Calculated properties

When the reaction Sc(Me-amd)Cp2* → Sc(cyclo[CCHCHCHCH])(Me-amd)(Cp)* + H* on Al/Sc-terminated Al3Sc(111) precovered with 10.3 Sc per nm² (2.03 nm² cell, Me-amd: N,N'-dimethylacetamidinate) is calculated with optB88-vdW//rev-vdW-DF2 (remark: the same calculation in rev-vdW-DF2 missed its lab check on clean surfaces' barriers; the program warned about an electronic state; an adsorbate's ring lies on the surface, and has nearly left its metal; an adsorbed state may be short-lived; it may split as it lands; the barrier may be far too high, as the path may not begin at the reactant's lowest pose; the surface itself rearranges; the barrier may be far too high, as the top wasn't joined to the reactant; no saddle, as the path falls straight to the products), the energy of the highest point on the proposed path relative to the adsorbed reactant is 0.41 eV.
We ran r2SCAN+rVV10//rev-vdW-DF2 on decomposition of adsorbed Al(CH<sub>3</sub>)<sub>3</sub> to adsorbed Al(CH<sub>3</sub>)<sub>2</sub> and adsorbed CH<sub>3</sub> on Ru(10-15) with 5.9 preadsorbed Al atoms per nm² (1.35 nm² cell) (remark: the same calculation in rev-vdW-DF2 missed its lab check on clean surfaces' barriers; an adsorbed state may be short-lived; it may split as it lands; no saddle, as the path falls straight to the products; further bonds break past the saddle) and found that its energy of the highest point on the proposed path relative to the adsorbed reactant is 0.10 eV.
We ran RPBE//rev-vdW-DF2 on the reaction Cu(P(CH3)3)(acac)* → Cu(P(CH3)3)* + acac* on Al-terminated θ-CuAl2(001) precovered with 2.7 CH3CH(CH2)CH3 per nm² (1.83 nm² cell, acac: acetylacetonate) (remark: the surface itself rearranges; a bond is so stretched that an adsorbate may be little more than its pieces; the layer rearranges into a higher form than its reference, and a lower one may exist; an adsorbed state may be short-lived; it may split as it lands; the search may have missed a lower arrangement of the layer; no saddle, as the path falls straight to the products; the top lies below the separated reactants or products) and found that its energy of the highest point on the proposed path relative to the adsorbed reactant is -0.05 eV.
We ran optB88-vdW//rev-vdW-DF2 on Ir(cyclo[CCH<sub>2</sub>CH<sub>2</sub>CHCHCH<sub>2</sub>CH<sub>2</sub>CH])(MeCp)* → Ir(MeCp)* + cyclo[CCH<sub>2</sub>CH<sub>2</sub>CHCHCH<sub>2</sub>CH<sub>2</sub>CH]* on Ir(100) (remark: the same calculation in rev-vdW-DF2 missed its lab check; an adsorbate's ring lies on the surface, and has nearly left its metal; a much lower path may exist; no saddle, and the path may rise further) and found that its energy of the highest point on the proposed path relative to the adsorbed reactant is 0.99 eV.
When the reaction Al(CH3CH(CH2)CH3)2* → Al(CH3CH(CH2)CH3)* + CH3CH(CH2)CH3* on Al-terminated D023-ZrAl3(110) is calculated with rev-vdW-DF2 (remark: this method missed its lab check; no saddle, as the path falls straight to the products; the top lies below the separated reactants or products), the energy of the highest point on the proposed path relative to the adsorbed reactant is -0.07 eV.
We ran RPBE//rev-vdW-DF2 on the reaction SiHBr* → SiH* + Br* on Mo(321) (remark: no saddle, as the path falls straight to the products) and found that its energy of the highest point on the proposed path relative to the adsorbed reactant is 0.03 eV.
When MoOCl<sub>4</sub>* → MoOCl<sub>3</sub>* + Cl* on Si-terminated Mo<sub>3</sub>Si(110) with 8.9 Si/nm² preadsorbed (1.35 nm² cell) is calculated with r2SCAN+rVV10//rev-vdW-DF2 (remark: the same calculation in rev-vdW-DF2 missed its lab check on clean surfaces' barriers; an adsorbed state may be short-lived; it may split as it lands; no saddle, as the path falls straight to the products; the top lies below the separated reactants or products), the energy of the highest point on the proposed path relative to the adsorbed reactant is -0.01 eV.